According to DFT-HSE06, Co on Ga's site in wurtzite GaN (P63mc) (charge 0, spin 2, about Cs symmetry, nucleus: Ga with 4 N at 1.94 to 1.95 Å, 3.18 Å from the atom with the most spin, mean of 2 alike, the lower in isotropic coupling's size of 2 such) (remark: the isotropic part lacks core polarization) has an isotropic ⁶⁹Ga hyperfine coupling a of 0.95 MHz and an axial ⁶⁹Ga hyperfine coupling b (A∥ = a + 2b) of 0.79 MHz. According to PBEsol on HSE06 geometries, N on O's site next to a vacancy of Zn in InGaZnO4 (P2/m) (Ga and Zn ordered in rows, charge -2, spin 1/2, on the O site with 2 Ga and 2 Zn at a mean 2.03 Å, about Cs symmetry, nucleus: Ga with 4 O at 1.89 to 2.05 Å and 1 N at 1.90 Å, 1.9 Å from the atom with the most spin, mean of 2 alike) (remark: the isotropic part lacks core polarization) has an isotropic ⁶⁹Ga hyperfine coupling a of -128 MHz and an axial ⁶⁹Ga hyperfine coupling b (A∥ = a + 2b) of 1.62 MHz. According to DD-PBE0 on HSE06 geometries, a Fe(Ga) center in beta-Ga2O3 (charge +1, spin 2, on the Ga site with 6 O at a mean 2.00 Å, about C1 symmetry, nucleus: Ga with 4 O at 1.82 to 1.90 Å, 3.32 Å from the atom with the most spin) (remark: the ground state is unsure; the isotropic part lacks core polarization) has an isotropic ⁶⁹Ga hyperfine coupling a of 8.59 MHz and an axial ⁶⁹Ga hyperfine coupling b (A∥ = a + 2b) of 0.84 MHz. At the DFT-HSE06 level, a vacancy of Ga in zinc-blende GaAs (F-43m) (charge -1, spin 1, about C3v symmetry, nucleus: Ga with 4 As at 2.46 to 2.48 Å, 2.46 Å from the atom with the most spin, mean of 6 alike) (remark: probably depends on the cell's size; the isotropic part lacks core polarization) shows an isotropic ⁶⁹Ga hyperfine coupling a of -9.85 MHz and an axial ⁶⁹Ga hyperfine coupling b (A∥ = a + 2b) of 4.01 MHz. At the DD-PBE0 on HSE06 geometries level, a H(i) center in zinc-blende GaP (charge 0, spin 1/2, about C3v symmetry, nucleus: Ga with 4 P at 2.36 Å, 3.87 Å from the atom with the most spin, mean of 3 alike) (remark: this charge is never the stable one; the isotropic part lacks core polarization) shows an isotropic ⁶⁹Ga hyperfine coupling a of 61.5 MHz and an axial ⁶⁹Ga hyperfine coupling b (A∥ = a + 2b) of 3.47 MHz. At the DFT-HSE06 level, a nearest-neighbor Ga(Si)–V(Si) pair in diamond cubic Si (Fd-3m) (charge 0, spin 1/2, about Cs symmetry, nucleus: Ga with 3 Si at 2.37 to 2.38 Å, part of the defect, 4.06 Å from the atom with the most spin) (remark: rough, as it's sensitive to the k-mesh; the isotropic part lacks core polarization) shows an isotropic ⁶⁹Ga hyperfine coupling a of -5.85 MHz and an axial ⁶⁹Ga hyperfine coupling b (A∥ = a + 2b) of 3.08 MHz. At the DD-PBE0 on HSE06 geometries level, a Ga(Ti) center in rutile (TiO2) (charge 0, spin 1/2, about C1 symmetry, nucleus: Ga with 6 O at 1.93 to 2.04 Å, part of the defect, 2.04 Å from the atom with the most spin) (remark: the isotropic part lacks core polarization) shows an isotropic ⁶⁹Ga hyperfine coupling a of -54.5 MHz and an axial ⁶⁹Ga hyperfine coupling b (A∥ = a + 2b) of -0.63 MHz.